First-principles data

At the PBE level, an isolated sheet of Mo2SeS3 (-0.8% uniaxial strain along a shortest lattice vector) shows an ionization potential of 5.64 eV.

According to PBE, an isolated sheet of ZrSSe has an ionization potential of 5.88 eV.

According to HSE06@PBE, an isolated sheet of Bi2S3 (+3% uniaxial strain along a shortest lattice vector) has an ionization potential of 6.88 eV.

At the PBE level, an isolated sheet of SnYSbTe4 (remark: doubtful) shows an ionization potential of 5.85 eV.